Computed values

According to r²SCAN, CaRh6Sn3Si (P-6m2) has an atomic volume of 17.1 Å3/atom. At the r²SCAN+rVV10 level, LaBrCl2 (P21/m) shows an atomic volume of 27.7 Å3/atom. According to r²SCAN, Sc3Tl2KF12 (R-3m, no. 166) has an atomic volume of 17.3 Å3/atom. At the r²SCAN+U+rVV10 level, VO2Te (C2/m, no. 12) shows an atomic volume of 16.0 Å3/atom. At the r²SCAN+rVV10 level, InCe2K2S6 (C2/m, no. 12) shows an atomic volume of 28.2 Å3/atom. At the r²SCAN level, CeCoP (I41md) shows an atomic volume of 17.4 Å3/atom. At the r²SCAN level, NaSr2LaTi4O12 (P-42m) shows an atomic volume of 11.7 Å3/atom. At the r²SCAN+rVV10 level, Tl3OF (P21/m, no. 11) shows an atomic volume of 24.3 Å3/atom.